Simulation summary

At the r2SCAN level, tetragonal Ba3 Cd1 In2 O5 S2 [I-4m2, #119] shows a D_calc of 5.95 g/cm3 and an atomisation energy per atom of 4.59 eV per atom. According to r2SCAN, Co3Rh4Cd [P4/mmm] has a D_calc of 10.47 g/cm3, an atomisation energy per atom of 4.61 eV per atom and a density of states at the Fermi level of 0.58 per eV per atom. At the PBE level, rhombohedral Nb2 O8 Sr3 [R-3m, #166] shows a D_calc of 4.56 g/cm3, a formation energy with respect to competing phases of 30 meV per atom and an atomisation energy per atom of 6.27 eV per atom. According to r2SCAN+U, monoclinic Na1 Ni3 O6 [C2/m, #12] has a D_calc of 4.21 g/cm3. According to r2SCAN, NiFeVO5 [C2/c] has a D_calc of 4.31 g/cm3, a formation energy with respect to competing phases of 43 meV per atom and an atomisation energy per atom of 5.44 eV per atom. At the r2SCAN+rVV10 level, K2Na2PdH4 [I4/mmm] shows a D_calc of 2.49 g/cm3, an atomisation energy per atom of 2.27 eV per atom and a density of states at the Fermi level of 0.038 per eV per atom. At the r2SCAN+rVV10 level, CuTaW2S6 [P63/mcm] shows a D_calc of 7.93 g/cm3, a formation energy with respect to competing phases of 43 meV per atom and an atomisation energy per atom of 5.67 eV per atom. According to r2SCAN, hexagonal Be1 O4 Si1 Sr1 [P63, #173] has a D_calc of 3.72 g/cm3, a formation energy with respect to competing phases of 2 meV per atom and an atomisation energy per atom of 6.27 eV per atom. According to r2SCAN, Na2BaTa2O7 [I4mm] has a D_calc of 6.54 g/cm3 and an atomisation energy per atom of 6.25 eV per atom. According to r2SCAN+U, monoclinic Be1 Li1 Mo1 O3 [Pc, #7] has a D_calc of 4.98 g/cm3. According to r2SCAN, LiLaSn [P63/mmc] has a D_calc of 5.42 g/cm3, a formation energy with respect to competing phases of 42 meV per atom, an atomisation energy per atom of 3.67 eV per atom and a density of states at the Fermi level of 0.25 per eV per atom. At the r2SCAN level, tetragonal C1 Mn3 Ta3 [P4mm, #99] shows a D_calc of 11.95 g/cm3, a formation energy with respect to competing phases of 189 meV per atom, an atomisation energy per atom of 6.03 eV per atom and a density of states at the Fermi level of 0.62 per eV per atom. Experiment gives PbNb0.5Fe0.5O3 (alloy, rhombohedral perovskite, R3m) a density of 8.47 g/cm³ (ceramic, 298 K, X-ray density, X-ray diffraction). According to r2SCAN+U, orthorhombic Fe1 Nb1 O6 Pb2 [Amm2, #38] has a D_calc of 8.06 g/cm3 and a formation energy with respect to competing phases of 26 meV per atom. At the r2SCAN+rVV10 level, trigonal As1 Be2 O2 [P3, #143] shows a D_calc of 3.01 g/cm3, a formation energy with respect to competing phases of 191 meV per atom and an atomisation energy per atom of 5.53 eV per atom. At the r2SCAN+rVV10 level, Li2ZrP2 [P-3m1] shows a D_calc of 3.28 g/cm3, a formation energy with respect to competing phases of -15 meV per atom and an atomisation energy per atom of 4.35 eV per atom. At the r2SCAN level, hexagonal Ba1 Ge1 Zn1 [P63/mmc, #194] shows a D_calc of 5.48 g/cm3, a formation energy with respect to competing phases of -64 meV per atom and a density of states at the Fermi level of 0.18 per eV per atom. In experiments on O3 Pb1 Rb2 (Pnma), the density is 5.84 g/cm³ (single crystal, X-ray density, X-ray diffraction). At the r2SCAN+rVV10 level, orthorhombic O3 Pb1 Rb2 [Cmc21, #36] shows a D_calc of 5.91 g/cm3, a formation energy with respect to competing phases of -43 meV per atom and an atomisation energy per atom of 3.62 eV per atom. According to PBE, monoclinic H2 Mg1 Mn1 O4 [C2/m, #12] has a D_calc of 3.36 g/cm3, a formation energy with respect to competing phases of -1 meV per atom and an atomisation energy per atom of 4.54 eV per atom. At the PBE level, NaBaInP2 [Cmc21] shows a D_calc of 4.24 g/cm3, a formation energy with respect to competing phases of -16 meV per atom and an atomisation energy per atom of 3.13 eV per atom. At the r2SCAN+rVV10 level, trigonal Br6 Cr1 Sc1 [P-31c, #163] shows a D_calc of 4.21 g/cm3, a formation energy with respect to competing phases of 12 meV per atom and an atomisation energy per atom of 3.61 eV per atom. According to r2SCAN, triclinic Al2 Be1 O6 Ti1 [P-1, #2] has a D_calc of 3.89 g/cm3, a formation energy with respect to competing phases of 26 meV per atom and an atomisation energy per atom of 6.51 eV per atom. According to r2SCAN, CuFe3O5F [Pc] has a D_calc of 5.41 g/cm3, a formation energy with respect to competing phases of 41 meV per atom and an atomisation energy per atom of 4.88 eV per atom. Experiment gives K2 Mn3 S4 (orthorhombic) a density of 2.83 g/cm³ (single crystal, X-ray). At the r2SCAN level, orthorhombic K2 Mn3 S4 [Ibam, #72] shows a D_calc of 2.93 g/cm3, a formation energy with respect to competing phases of -48 meV per atom and an atomisation energy per atom of 3.88 eV per atom. According to r2SCAN, trigonal La3 Mg2 Nb1 O9 [P-3m1, #164] has a D_calc of 6.22 g/cm3, a formation energy with respect to competing phases of 91 meV per atom and an atomisation energy per atom of 6.47 eV per atom.